[r2SCAN] Ca7Mn16ZnAs16 (space group Cm, monoclinic): largest site-resolved magnetic moment = 4.09 μ_B, net magnetization = 0.00 T, ferromagnetic stabilization energy relative to the lowest competing magnetic order = -320 meV per magnetic atom
[r2SCAN] Sc8Co12ZnSi3 (space group P-3m1, trigonal) (remark: the magnetic order is undecided): largest site-resolved magnetic moment = 1.57 μ_B, net magnetization = 0.00 T, abs(P(E_F)) = 0.00 %, ferromagnetic stabilization energy relative to the lowest competing magnetic order = -2 meV per magnetic atom